Calculated properties

formula, symmetry, case, theory, mean distance to the nearest neighbour [Å], distance between the film's outermost nuclei [Å], shortest distance between two atoms [Å]
tetragonal Rb2CuAuCl6(100) surface, I4/mmm, film thickness 14.0 Å, DFT-HSE06, 2.505, 14.31, 2.130